Relaxed structures from a DFT study of interstitial H at the Ga core of the Frank partial of vacancy type in GaAs (F-43m)

They can include metastable forms and reference structures, such as a clean host or a free molecule. Learned potentials proposed many of the starting structures, and made any amorphous part.

The defect in the dipole's cell (As308Ga308H, charge -1), relaxed in r2SCAN:
617
Lattice="21.3215 -21.2769 -1.8854 20.0624 21.2769 1.9412 0 0 16.0337" pbc="T T T"
Ga 26.289 -11.029 0.029
As 26.295 -8.571 0.035
Ga 28.542 -7.589 0.012
As 33.082 -7.495 0.045
Ga 7.861 -6.634 0.044
As 28.495 -5.179 0.048
Ga 24.027 -4.519 0.047
As 7.911 -4.165 0.032
Ga 30.566 -3.91 0.049
As 35.272 -3.743 0.047
Ga 10.275 -3.611 -0.032
Ga 3.348 -2.954 0.03
As 24.172 -2.087 0.049
As 3.492 -0.469 0.043
As 37.702 -0.355 0.048
As 19.101 -18.341 0.092
Ga 21.487 -17.577 0.094
As 21.581 -15.114 0.073
Ga 23.938 -14.332 0.06
Ga 16.944 -14.094 0.077
As 23.969 -11.869 0.051
As 17.002 -11.628 0.071
Ga 19.348 -10.94 0.065
Ga 12.427 -10.394 0.08
As 19.384 -8.491 0.063
As 12.444 -7.94 0.09
Ga 21.708 -7.742 0.053
Ga 14.814 -7.384 0.059
Ga 35.269 -6.273 0.053
As 21.723 -5.297 0.053
As 14.848 -4.953 0.061
Ga 17.196 -4.325 0.065
Ga 37.627 -2.853 0.054
As 17.254 -1.907 0.084
Ga 19.573 -1.175 0.059
Ga 26.477 -1.224 0.082
Ga 12.701 -0.591 0.094
Ga 14.957 2.113 0.216
As 12.6 1.739 0.872
Ga 9.473 7.566 1.786
As 7.357 6.185 1.938
As 14.096 7.645 1.924
As 9.531 10.021 1.873
As 16.307 11.02 1.95
Ga 11.695 11.306 1.922
Ga 27.457 -14.285 2.035
As 27.472 -11.785 2.04
Ga 29.688 -10.622 2.012
As 29.761 -8.162 2.031
Ga 25.147 -7.764 2.044
Ga 31.899 -6.796 2.041
As 4.501 -3.831 2.033
Ga 6.889 -3.161 2.034
Ga 34.047 -2.949 2.047
Ga 23.007 -1.254 2.042
As 7.169 -0.648 2.023
As 34.063 -0.309 2.039
Ga 4.808 0.321 2.021
Ga 38.943 0.454 2.05
Ga 31.876 1.005 2.043
As 22.995 1.177 2.045
Ga 25.31 1.944 2.049
As 4.964 2.822 2.01
As 32.157 3.491 2.027
Ga 7.372 3.61 2.017
Ga 34.539 4.038 2.025
As 25.304 4.355 2.026
As 18.54 4.522 2.041
Ga 27.648 4.929 2.024
Ga 20.829 5.301 2.024
As 34.651 6.527 2.014
As 27.722 7.365 2.008
As 20.846 7.742 1.992
Ga 30.098 7.879 2.016
Ga 23.16 8.479 1.996
Ga 16.339 8.578 1.963
As 30.12 10.334 2.003
As 23.186 10.924 1.982
Ga 25.524 11.608 1.991
Ga 18.611 11.864 1.964
As 25.559 14.056 1.979
As 18.634 14.32 1.955
Ga 20.973 15.105 1.966
As 21.04 17.565 1.958
As 22.675 -18.405 2.103
Ga 17.929 -17.492 2.095
As 25.115 -15.145 2.067
As 18.057 -15.011 2.081
Ga 20.418 -14.276 2.078
As 20.476 -11.813 2.068
As 13.542 -11.334 2.072
Ga 22.812 -11.043 2.057
Ga 15.894 -10.714 2.074
As 22.838 -8.587 2.056
As 15.92 -8.263 2.074
As 8.954 -7.559 2.056
Ga 18.269 -7.62 2.067
Ga 11.305 -6.958 2.064
As 25.139 -5.319 2.055
As 18.295 -5.184 2.07
As 11.32 -4.474 2.07
Ga 20.611 -4.451 2.058
Ga 27.392 -4.38 2.072
As 31.889 -4.293 2.051
Ga 13.73 -4.112 2.066
As 20.693 -2.015 2.055
As 27.646 -1.966 2.143
As 13.704 -1.718 2.071
Ga 16.082 -1.077 2.072
As 16.259 1.313 2.09
Ga 18.527 2.091 2.058
Ga 13.997 5.253 2.127
As 11.571 4.74 2.533
As 12.747 1.498 3.386
As 10.85 6.876 3.661
Ga 29.513 -1.702 3.9
Ga 12.903 8.262 3.91
As 12.9 10.69 3.932
As 15.149 14.242 3.944
As 17.498 17.597 3.946
As 19.963 20.877 3.949
Ga 26.274 -11.036 4.046
As 26.284 -8.579 4.049
As 12.443 -7.934 4.045
Ga 28.519 -7.583 4.032
As 33.078 -7.482 4.044
As 35.281 -3.743 4.048
Ga 3.348 -2.957 4.029
Ga 19.546 -1.167 4.042
As 3.497 -0.473 4
Ga 1.157 0.398 3.996
As 30.526 0.488 4.032
Ga 35.351 0.508 4.036
Ga 21.862 2.017 4.046
Ga 15.046 2.106 4.027
As 8.552 2.616 4.045
As 35.611 3.045 4.033
Ga 3.744 3.655 3.996
As 28.727 4.1 4.045
As 21.915 4.453 4.035
Ga 31.113 4.474 4.045
Ga 24.223 5.191 4.042
Ga 17.435 5.342 4.045
As 31.202 6.937 4.02
Ga 33.566 7.481 4.021
As 24.27 7.623 4.001
As 17.441 7.775 3.987
Ga 26.609 8.277 3.991
Ga 19.736 8.584 3.998
As 26.638 10.713 3.988
As 19.748 11.033 3.975
Ga 29.011 11.258 4.003
Ga 15.132 11.764 3.953
Ga 22.073 11.797 3.983
As 22.117 14.254 3.973
Ga 24.469 14.972 3.984
Ga 17.463 15.127 3.957
Ga 19.865 18.399 3.957
As 19.101 -18.344 4.102
Ga 21.487 -17.582 4.107
As 21.577 -15.119 4.085
Ga 23.933 -14.339 4.075
Ga 16.935 -14.109 4.083
As 23.959 -11.876 4.063
As 16.994 -11.643 4.075
Ga 19.34 -10.952 4.073
Ga 12.43 -10.389 4.06
As 19.373 -8.503 4.07
Ga 21.696 -7.757 4.062
Ga 14.808 -7.369 4.084
Ga 7.853 -6.629 4.059
Ga 35.274 -6.271 4.057
As 21.699 -5.316 4.064
As 28.516 -5.193 4.051
As 14.833 -4.933 4.092
Ga 23.996 -4.541 4.059
Ga 17.185 -4.326 4.073
As 7.896 -4.157 4.063
Ga 30.56 -3.852 4.053
Ga 37.634 -2.853 4.062
As 24.036 -2.112 4.082
As 17.235 -1.907 4.058
Ga 26.31 -1.291 4.074
Ga 12.708 -0.786 4.133
As 37.705 -0.355 4.054
Ga 8.244 0.115 4.148
As 26.378 1.108 4.061
As 19.561 1.264 4.088
As 15.174 4.498 4.087
Ga 10.265 -3.636 4.176
Ga 11.028 3.091 4.25
As 10.35 -1.218 4.816
Ga 28.595 1.801 4.799
Ga 9.558 7.325 5.785
As 9.598 9.87 5.829
As 7.345 6.147 5.901
As 13.999 7.51 5.942
Ga 11.689 11.302 5.927
Ga 27.491 -14.309 6.048
As 27.488 -11.805 6.036
Ga 29.72 -10.673 5.957
As 29.78 -8.202 6.003
Ga 31.896 -6.786 6.038
Ga 27.418 -4.362 6.046
As 31.895 -4.279 6.045
As 4.465 -3.846 6.042
As 27.745 -1.941 6.046
As 34.122 -0.346 6.049
Ga 4.661 0.341 6.031
Ga 31.913 0.843 6.041
Ga 25.218 1.906 6.04
As 4.947 2.823 5.999
As 32.143 3.397 6.031
Ga 7.372 3.602 6.017
Ga 34.512 4.014 6.035
As 25.335 4.338 6.029
Ga 27.666 5.05 6.026
Ga 20.813 5.29 6.042
As 34.64 6.506 6.027
As 27.706 7.452 6.013
As 20.858 7.733 5.998
Ga 30.099 7.885 6.016
Ga 16.252 8.509 5.982
Ga 23.169 8.481 6.004
As 30.126 10.34 6.008
As 23.186 10.924 5.99
As 16.285 10.973 5.963
Ga 25.529 11.589 5.997
Ga 18.591 11.841 5.976
As 25.558 14.043 5.99
As 18.626 14.305 5.964
Ga 20.966 15.096 5.973
As 21.039 17.56 5.962
As 22.686 -18.405 6.115
Ga 17.926 -17.491 6.102
As 25.133 -15.147 6.075
As 18.054 -15.01 6.09
Ga 20.414 -14.275 6.086
As 20.474 -11.812 6.078
As 13.529 -11.316 6.077
Ga 22.809 -11.039 6.067
Ga 15.89 -10.731 6.079
As 22.839 -8.583 6.064
As 15.916 -8.286 6.076
Ga 25.149 -7.753 6.052
As 8.968 -7.566 6.06
Ga 18.26 -7.63 6.075
Ga 11.354 -7.086 6.077
As 25.154 -5.306 6.054
As 18.277 -5.197 6.077
As 11.407 -4.659 6.083
Ga 20.589 -4.463 6.065
Ga 13.743 -4.009 6.1
Ga 6.832 -3.162 6.065
Ga 34.068 -2.962 6.054
As 20.604 -2.028 6.067
As 13.855 -1.566 6.141
Ga 22.898 -1.258 6.054
Ga 16.206 -1.036 6.087
As 6.92 -0.633 6.084
Ga 38.953 0.45 6.06
As 22.932 1.17 6.051
As 16.06 1.366 6.134
Ga 18.393 2.105 6.08
As 18.512 4.532 6.07
Ga 13.901 5.063 6.075
As 12.108 3.421 6.385
As 10.381 -1.182 7.342
Ga 28.595 1.803 7.276
As 10.703 6.857 7.843
Ga 12.833 8.19 7.936
As 12.877 10.65 7.935
Ga 26.287 -11.036 8.044
As 26.293 -8.582 8.047
Ga 28.544 -7.616 8.019
As 33.073 -7.469 8.046
As 28.529 -5.216 8.024
Ga 23.993 -4.539 8.047
As 7.912 -4.165 8.049
Ga 30.562 -3.856 8.038
Ga 10.276 -3.612 7.985
Ga 3.348 -2.954 8.048
As 24.033 -2.109 8.027
Ga 26.306 -1.287 8.012
Ga 8.331 0.211 7.963
Ga 1.154 0.399 8.036
As 30.524 0.487 8.047
As 26.379 1.112 8.019
As 8.581 2.823 8.045
As 35.61 3.041 8.04
Ga 3.764 3.654 8.005
As 28.726 4.106 8.012
As 21.923 4.45 8.043
Ga 31.113 4.474 8.014
Ga 24.229 5.19 8.017
As 31.201 6.937 8.016
Ga 33.561 7.493 8.023
As 24.268 7.622 8.014
As 17.45 7.774 7.982
Ga 26.607 8.274 8.031
Ga 19.743 8.581 7.993
As 26.635 10.709 8.011
As 19.749 11.029 7.981
Ga 29.005 11.255 8.008
Ga 15.11 11.751 7.957
Ga 22.072 11.793 7.991
As 15.142 14.237 7.952
As 22.108 14.248 7.981
Ga 24.456 14.962 7.988
Ga 17.46 15.125 7.964
As 17.501 17.597 7.956
Ga 19.873 18.402 7.965
As 19.99 20.88 7.957
As 19.1 -18.342 8.108
Ga 21.486 -17.578 8.11
As 21.579 -15.115 8.089
Ga 23.936 -14.335 8.076
Ga 16.942 -14.098 8.094
As 23.967 -11.873 8.066
As 16.997 -11.633 8.087
Ga 19.343 -10.947 8.082
Ga 12.426 -10.396 8.093
As 19.374 -8.5 8.079
As 12.442 -7.942 8.106
Ga 21.696 -7.754 8.068
Ga 14.811 -7.386 8.076
Ga 7.861 -6.634 8.06
Ga 35.272 -6.269 8.068
As 21.696 -5.313 8.066
As 14.843 -4.956 8.079
Ga 17.189 -4.328 8.086
As 35.281 -3.742 8.068
Ga 37.634 -2.855 8.073
As 17.236 -1.91 8.113
Ga 19.548 -1.172 8.098
Ga 12.705 -0.594 8.112
As 3.492 -0.469 8.06
As 37.706 -0.357 8.066
Ga 35.351 0.506 8.063
As 19.567 1.258 8.057
Ga 21.866 2.015 8.059
As 15.118 4.51 8.117
Ga 17.392 5.344 8.08
Ga 29.512 -1.705 8.171
Ga 14.961 2.108 8.235
Ga 10.73 4.352 8.156
As 12.604 1.736 8.888
Ga 9.474 7.565 9.805
As 27.647 -1.968 9.933
As 14.098 7.641 9.937
As 9.533 10.021 9.894
Ga 11.689 11.323 9.928
Ga 29.687 -10.622 10.033
As 29.761 -8.163 10.047
As 25.139 -5.319 10.045
Ga 27.391 -4.381 9.996
As 31.89 -4.295 10.043
As 4.501 -3.832 10.05
As 7.169 -0.649 10.04
Ga 4.808 0.321 10.038
Ga 31.874 1.003 10.037
Ga 25.311 1.943 10.033
As 4.964 2.821 10.027
As 32.156 3.489 10.035
Ga 7.372 3.61 10.034
Ga 34.538 4.036 10.041
As 25.304 4.355 10.037
Ga 27.648 4.929 10.034
Ga 20.83 5.302 10.045
As 7.357 6.185 9.956
As 34.649 6.524 10.029
As 27.722 7.365 10.019
As 20.846 7.742 10.011
Ga 30.097 7.877 10.018
Ga 23.161 8.479 10.015
Ga 16.34 8.578 9.979
As 30.119 10.333 10.013
As 23.186 10.924 10
As 16.309 11.02 9.966
Ga 25.525 11.608 10.004
Ga 18.612 11.864 9.981
As 25.559 14.057 9.994
As 18.635 14.321 9.972
Ga 20.974 15.105 9.983
As 21.04 17.565 9.977
As 22.674 -18.405 10.12
Ga 17.931 -17.489 10.111
As 25.115 -15.145 10.084
As 18.061 -15.007 10.098
Ga 20.42 -14.274 10.095
Ga 27.456 -14.286 10.052
As 20.478 -11.811 10.085
As 27.472 -11.785 10.057
As 13.548 -11.321 10.087
Ga 22.813 -11.042 10.073
Ga 15.901 -10.706 10.09
As 22.839 -8.586 10.068
As 15.923 -8.257 10.092
Ga 25.148 -7.764 10.052
As 8.955 -7.559 10.072
Ga 18.272 -7.616 10.085
Ga 11.305 -6.957 10.081
Ga 31.899 -6.797 10.055
As 18.297 -5.181 10.09
As 11.321 -4.474 10.087
Ga 20.612 -4.449 10.078
Ga 13.731 -4.112 10.085
Ga 6.89 -3.162 10.051
Ga 34.047 -2.949 10.065
As 20.693 -2.014 10.085
As 13.705 -1.718 10.096
Ga 23.007 -1.253 10.07
Ga 16.083 -1.078 10.106
As 34.062 -0.309 10.06
Ga 38.943 0.453 10.07
As 22.996 1.177 10.061
As 16.261 1.312 10.113
Ga 18.528 2.091 10.083
As 18.541 4.521 10.063
Ga 13.998 5.25 10.141
As 11.572 4.739 10.548
As 12.747 1.498 11.404
As 10.85 6.875 11.679
Ga 12.902 8.263 11.917
As 12.899 10.691 11.933
Ga 28.518 -7.556 12.039
As 33.087 -7.508 12.046
As 28.48 -5.156 12.027
Ga 30.564 -3.912 12.039
Ga 3.348 -2.957 12.046
Ga 26.482 -1.232 12.002
As 3.497 -0.473 12.017
Ga 1.156 0.398 12.013
Ga 15.045 2.108 12.047
Ga 3.743 3.655 12.013
Ga 31.129 4.517 12.044
As 31.209 6.969 12.028
Ga 33.577 7.497 12.035
As 24.273 7.619 12.018
As 17.441 7.777 12.004
Ga 26.61 8.281 12.002
Ga 19.737 8.585 12.016
As 26.639 10.716 12.003
As 19.748 11.034 11.993
Ga 29.012 11.258 12.016
Ga 15.131 11.765 11.968
Ga 22.074 11.797 12.001
As 15.149 14.243 11.96
As 22.117 14.255 11.99
Ga 24.47 14.972 12
Ga 17.463 15.128 11.974
As 17.498 17.597 11.968
Ga 19.865 18.4 11.976
As 19.963 20.877 11.966
As 19.102 -18.342 12.119
Ga 21.488 -17.58 12.124
As 21.579 -15.116 12.102
Ga 23.934 -14.336 12.092
Ga 16.957 -14.083 12.1
As 23.962 -11.871 12.08
As 17.01 -11.621 12.093
Ga 26.276 -11.028 12.062
Ga 19.355 -10.935 12.09
Ga 12.436 -10.381 12.077
As 26.287 -8.569 12.061
As 19.389 -8.487 12.087
As 12.448 -7.927 12.062
Ga 21.713 -7.741 12.076
Ga 14.814 -7.363 12.102
Ga 7.854 -6.631 12.076
Ga 35.27 -6.275 12.073
As 21.727 -5.296 12.077
As 14.84 -4.927 12.112
Ga 24.031 -4.519 12.059
Ga 17.193 -4.321 12.095
As 7.896 -4.158 12.08
As 35.272 -3.744 12.069
Ga 37.626 -2.852 12.082
As 24.175 -2.088 12.059
As 17.255 -1.904 12.088
Ga 19.573 -1.168 12.082
As 37.701 -0.353 12.072
Ga 35.344 0.511 12.066
As 30.569 0.595 12.069
As 26.409 1.151 12.052
As 19.57 1.263 12.111
Ga 21.873 2.013 12.066
As 8.551 2.616 12.062
As 35.614 3.053 12.051
As 28.743 4.142 12.063
As 21.92 4.45 12.055
As 15.173 4.5 12.105
Ga 24.229 5.185 12.06
Ga 17.435 5.344 12.064
Ga 10.265 -3.636 12.193
Ga 12.706 -0.786 12.153
Ga 8.243 0.115 12.165
Ga 11.026 3.091 12.264
Ga 29.986 -1.665 12.616
As 10.348 -1.218 12.833
Ga 28.607 1.852 12.817
Ga 9.558 7.325 13.805
As 7.345 6.148 13.918
As 9.595 9.87 13.85
Ga 11.694 11.285 13.933
Ga 29.711 -10.663 13.975
As 29.764 -8.19 14.02
Ga 4.66 0.341 14.047
As 4.947 2.824 14.016
As 32.185 3.527 14.048
Ga 7.371 3.603 14.034
As 25.351 4.334 14.046
Ga 27.673 5.079 14.043
As 34.666 6.548 14.044
As 13.996 7.515 13.955
As 27.708 7.475 14.029
As 20.859 7.733 14.016
Ga 30.104 7.899 14.033
Ga 16.25 8.511 13.998
Ga 23.172 8.479 14.021
As 30.13 10.351 14.025
As 23.188 10.922 14.007
As 16.283 10.975 13.979
Ga 25.53 11.588 14.014
Ga 18.59 11.842 13.992
As 25.559 14.042 14.008
As 18.624 14.305 13.981
Ga 20.965 15.097 13.99
As 21.038 17.56 13.98
As 22.686 -18.404 14.132
Ga 17.93 -17.486 14.12
As 25.133 -15.145 14.093
As 18.059 -15.004 14.107
Ga 20.418 -14.27 14.104
Ga 27.49 -14.307 14.065
As 20.479 -11.806 14.095
As 27.485 -11.802 14.054
As 13.539 -11.299 14.096
Ga 22.813 -11.034 14.085
Ga 15.901 -10.717 14.097
As 22.845 -8.576 14.082
As 15.928 -8.274 14.094
Ga 25.154 -7.75 14.069
As 8.97 -7.566 14.079
Ga 18.274 -7.618 14.092
Ga 11.355 -7.085 14.095
Ga 31.917 -6.857 14.056
As 25.156 -5.3 14.071
As 18.3 -5.185 14.094
As 11.408 -4.657 14.101
Ga 20.616 -4.452 14.082
Ga 27.421 -4.378 14.063
As 31.894 -4.397 14.061
Ga 13.745 -4.006 14.118
As 4.465 -3.847 14.059
Ga 6.831 -3.163 14.081
Ga 34.026 -2.991 14.071
As 20.699 -2.02 14.085
As 27.733 -1.947 14.063
H 30.916 -1.628 14.059
Ga 23.029 -1.266 14.072
Ga 16.207 -1.034 14.105
As 6.919 -0.633 14.101
As 34.095 -0.328 14.067
Ga 38.952 0.452 14.077
Ga 31.961 1.033 14.059
As 22.957 1.164 14.068
Ga 25.24 1.898 14.056
Ga 18.396 2.107 14.097
Ga 34.557 4.068 14.052
As 18.512 4.533 14.087
Ga 13.898 5.068 14.089
Ga 20.814 5.289 14.059
As 13.855 -1.563 14.159
As 16.062 1.368 14.152
As 12.108 3.423 14.397
Ga 28.608 1.855 15.291
As 10.379 -1.182 15.359
Ga 29.982 -1.665 15.497
As 10.704 6.853 15.86
Ga 8.33 0.212 15.98
As 30.566 0.596 16.046
Ga 3.763 3.655 16.022
As 28.743 4.149 16.028
Ga 31.13 4.52 16.048
Ga 24.234 5.184 16.033
As 31.21 6.972 16.043
Ga 33.574 7.513 16.044
As 24.271 7.618 16.03
As 17.448 7.776 15.998
Ga 12.834 8.189 15.953
Ga 19.742 8.582 16.008
As 12.876 10.648 15.953
As 26.636 10.712 16.031
As 19.748 11.03 15.997
Ga 29.007 11.256 16.029
Ga 15.108 11.75 15.974
Ga 22.072 11.792 16.007
As 15.139 14.236 15.969
As 22.108 14.248 15.997
Ga 24.456 14.961 16.005
Ga 17.457 15.126 15.981
As 17.498 17.598 15.973
Ga 19.871 18.402 15.982
As 19.989 20.881 15.974
Ga 1.155 0.4 16.052
Ga 35.346 0.51 16.067
As 26.409 1.157 16.061
As 19.576 1.257 16.068
Ga 21.877 2.011 16.073
As 8.581 2.823 16.061
As 35.614 3.051 16.055
As 21.928 4.447 16.056
As 15.114 4.516 16.133
Ga 17.389 5.346 16.095
Ga 26.608 8.279 16.054
Ga 10.731 4.348 16.173
